Calculated properties

When imidazole adsorbed on methylated amorphous SiO$_{2}$ as a model for SiOCH, with 2.8 Si–CH$_{3}$ nm⁻² and 1.4 OH nm⁻² (1.45 nm² cell) is calculated with transition-state theory on HSE06-D3(BJ)//r2SCAN+rVV10 (remark: not checked against measurements; one patch of a glass that a learned potential made; the slab may have a lower form), the Arrhenius activation energy of molecular desorption (250 °C) is 1.04 eV, the log10 of the rate constant of molecular desorption in s⁻¹ (150 °C) is 5.1, the log10 of the rate constant of molecular desorption in s⁻¹ (250 °C) is 7.5, the log10 of the rate constant of molecular desorption in s⁻¹ (350 °C) is 9.1 and the log10 of the rate constant of molecular desorption in s⁻¹ (450 °C) is 10.2.

When an O atom (neighbours Zn at 1.88 Å (which has 3 O), Zn at 1.89 Å (4 O), Zn at 2.08 Å (4 O), In at 2.17 Å (5 O)) in a-InGaZnO$_{4}$ at a low density of 5.24 g/cm³ (defect-free, quenched sample 1, 1 eV broadening, energy scale calibrated to ZnO's measured peak) is calculated with LAK with a full core hole on r2SCAN geometries (remark: such values missed their lab check; a learned potential made the glass), the onset of the O K-edge absorption (where the cross-section reaches 0.25 Mb) is 532.26 eV, the centroid of the O K-edge absorption (over 528 to 548 eV) is 538.49 eV, the peak energy of the O K-edge absorption (1st of 2 peaks) is 534.0 eV and the peak energy of the O K-edge absorption (2nd of 2 peaks) is 535.9 eV.